First-principles data

Formula; Space group; System; experiment; Method; Remark; Result
Ru(0001) slab with an ordered (2×2) overlayer of O adatoms in threefold hcp positions (¼ monolayer); -; "C atom (bonded to H, 2 C and Hf; one of 10 alike) of intact adsorbed HfCp2Cl2, coverage 0.99 per nm²"; -; RPBE ΔSCF on r2SCAN+rVV10 geometries; not checked against measurements; core-level C 1s binding-energy shift (relative to C bonded to H, 2 C and Hf in gaseous HfCp2Cl2, after adding the adsorbate-free surface's work function) -1.01 eV
amorphous InGaZnO4; -; "O atom (bonded to 1 In, 1 Ga and 1 Zn; 1.73 Å from the defect) at an O vacancy holding two H (charge +2; as one H on metal and a hydroxyl; the missing O was bonded to 2 In, 1 Ga and 1 Zn; nearest metals In at 2.0 Å, Zn at 2.1 Å, Ga at 2.3 Å, In at 2.8 Å and Zn at 3.2 Å)"; -; LAK on r2SCAN geometries; "such values missed their lab check; a learned potential made the glass; the sign means little, as η is near 1"; ¹⁷O C_Q 3.69 MHz
the gas-phase reaction TaCl4(NHEt) → TaCl4(NH2) + C2H4; -; -; -; transition-state theory on PBE0-D3(BJ); not checked against measurements; "log10 k_uni (s⁻¹) in the high-pressure limit at 200 °C -17.2; log10 k_uni (s⁻¹) in the high-pressure limit at 300 °C -11.7; log10 k_uni (s⁻¹) in the high-pressure limit at 400 °C -7.8"
hydroxylated (101) surface of α-cristobalite SiO₂, initially with 4.9 single silanol groups nm⁻², after adsorbing 3.7 HCl nm⁻²; -; 1.63 nm² cell; -; r2SCAN+rVV10; -; back bonds broken per computational cell 0.0
baddeleyite-type hafnium dioxide; -; gold replacing hafnium (AuHf), charge +2, spin 1/2, about C1 symmetry, nucleus: O with 3 Hf at 2.15 to 2.20 Å, with the most spin; -; PBEsol on HSE06 geometries; -; "¹⁷O A_iso -22.1 MHz; electron–nuclear dipolar coupling constant T for ¹⁷O (A∥ = A_iso + 2T) -79.1 MHz; e²qQ/h for ¹⁷O -7.32 MHz; Voronoi spin population of the atom 0.520 electrons"
non-crystalline In–Ga–Zn oxide with [In]:[Ga]:[Zn] = 2:2:1; -; "In atom (neighbours O at 2.11, 2.13, 2.21, 2.22, 2.39 and 2.40 Å; nearest metal Ga at 3.10 Å), defect-free, quenched sample 3"; -; r2SCAN ΔSCF; "not checked against measurements; a learned potential made the glass"; In 3d BE shift vs. mean In BE of the defect-free film 0.23 eV
H-terminated Si(111) (one H per top-layer Si atom); -; "O atom (in C2H5O2; bonded to C, and to Si of the surface) of reacted acetic acid (turned into C2H5O2 (with H from the slab, on Si)), coverage 0.87 per nm²"; -; HSE06 ΔSCF on r2SCAN+rVV10 geometries; "not checked against measurements; other products may be lower"; O 1s CLS vs. C-bonded O in gas-phase AcOH -1.84 eV
molybdenum (Mo); Im3̄m; (100) facet, unreconstructed; Mo (bcc, Im-3m): mean surface energy = 2.2 J/m²; RPBE on rescaled PBEsol geometries; not checked against measurements; surface energy γ 3.04 J/m^2